DFT results

| Crystal | Space group | System | Theory | Remark | Result |
|---|---|---|---|---|---|
| TeSe2 | R-3m | +1.5% uniaxial strain along [1-100], other dimensions held | HSE06+D3 | - | mean distance to the nearest neighbour 2.794 Å; shortest distance from Te to its first shell of neighbours 2.794 Å; longest distance from Te to its first shell of neighbours 2.800 Å |
| Ge2PbSi2 | Imm2 | on the lattice of SnGe2Si2 | DFT (r2SCAN) | - | mean distance to the nearest neighbour 2.453 Å; mean distance from the Pb site to its 4 nearest neighbours 2.616 Å |
| Ag3Ga | Pm-3m | +1.6% biaxial strain in the (111) plane, other dimensions held | DFT (r2SCAN) | - | mean distance to the nearest neighbour 2.897 Å; shortest distance from Ga to its first shell of neighbours 2.897 Å; longest distance from Ga to its first shell of neighbours 2.928 Å |
| HRb3Te | Pm-3m | on the lattice of K3TeH | hybrid DFT (HSE06) | - | mean distance to the nearest neighbour 2.902 Å; mean distance from the Rb site to its 2 nearest neighbours 2.680 Å |
| Br2O2Pb2Zn | C2/m | on the lattice of Pb2ZnO2I2 | r²SCAN+rVV10 | - | mean distance to the nearest neighbour 2.310 Å; mean distance from the Br site to its 2 nearest neighbours 2.883 Å |
| LiNiSiY | F-43m | on the lattice of LiYPdSi | DFT (r2SCAN) | - | mean distance to the nearest neighbour 2.787 Å; mean distance from the Ni site to its 8 nearest neighbours 2.787 Å |
| LuNbO4 | P2/c | - | DFT (r2SCAN) | doubtful: two programs disagree under PBEsol | mean distance to the nearest neighbour 1.959 Å |
| RhCuGa2 | I-4m2 | on the lattice of CoCuGa2 | DFT (r2SCAN) | - | mean distance to the nearest neighbour 2.495 Å; mean distance from the Rh site to its 12 nearest neighbours 2.601 Å |